DFT results

PBEsol predicts that NaAg4Bi2 (R-3m) has a unit-cell edge length a of 4.718 Å, a c-axis lattice parameter of 24.73 Å, a theoretical density of 9.117 g/cm³ and a mean nearest-neighbour distance of 2.907 Å. r²SCAN gives rhombohedral Na2TaNbO6 (R3, #146) (at 4 GPa) a unit-cell edge length a of 5.437 Å, a c-axis lattice parameter of 13.55 Å, a theoretical density of 5.972 g/cm³, a mean nearest-neighbour distance of 1.994 Å and an average Na-site bond length (6 nearest neighbors) of 2.440 Å. r²SCAN gives Pd4Se (P-421c) (-1% biaxial strain in the (001) plane) a unit-cell edge length a of 5.225 Å, a c-axis lattice parameter of 5.783 Å, a theoretical density of 10.62 g/cm³, a mean nearest-neighbour distance of 2.458 Å, a shortest bond length from Pd to its first coordination sphere of 2.458 Å and a longest Pd–X distance (X = first-shell neighbor) of 3.098 Å. Measurements on unstrained Pd4Se (P-421c) find a density of 10.74 g/cm³ (pycnometry). Measurements on unstrained Pd4Se (tetragonal, P-421c) find a = 5.234, c = 5.647 Å. PBEsol gives rhombohedral ordered Sn0.5Ge0.5 (R-3m, #166) a unit-cell edge length a of 4.323 Å, a c-axis lattice parameter of 21.18 Å, a theoretical density of 5.561 g/cm³, a mean nearest-neighbour distance of 2.554 Å, a shortest bond length from Ge to its first coordination sphere of 2.459 Å and a longest Ge–X distance (X = first-shell neighbor) of 2.648 Å. PBE predicts that cubic BaTiO3 (Pm-3m, #221) (-1% biaxial strain in the (111) plane) has a unit-cell edge length a of 4.010 Å, a theoretical density of 6.007 g/cm³, a mean nearest-neighbour distance of 2.168 Å, a shortest bond length from Ti to its first coordination sphere of 2.005 Å, a longest Ti–X distance (X = first-shell neighbor) of 2.005 Å and a strain perpendicular to the (111) plane of 0.530 %. Measurements on unstrained BaTiO3 (cubic perovskite, Pm-3m) find a density of 6 g/cm³. Measurements on unstrained BaTiO3 (cubic, Pm-3m) find a = 4.031 Å. rev-vdW-DF2 predicts that SnGeO2 (Cmc21) (at 4 GPa) has a unit-cell edge length a of 4.581 Å, a cell length b of 4.804 Å, a c-axis lattice parameter of 10.83 Å, a theoretical density of 6.225 g/cm³, a mean nearest-neighbour distance of 1.989 Å and a shortest bond length from Sn to its first coordination sphere of 2.164 Å. PBEsol gives monoclinic ordered Sn0.75Ge0.25O2 (C2/m, #12) a unit-cell edge length a of 9.314 Å, a cell length b of 6.278 Å, a c-axis lattice parameter of 4.710 Å, a theoretical density of 6.714 g/cm³, a mean nearest-neighbour distance of 1.968 Å and a β (conventional cell) of 90.22 °. PBE gives monoclinic ordered NbAs0.125P0.875 (C2, #5) (+1.5% uniaxial strain along [100]) a unit-cell edge length a of 4.829 Å, a cell length b of 11.38 Å, a c-axis lattice parameter of 9.507 Å, a theoretical density of 6.576 g/cm³, a mean nearest-neighbour distance of 2.539 Å and a shortest bond length from As to its first coordination sphere of 2.600 Å.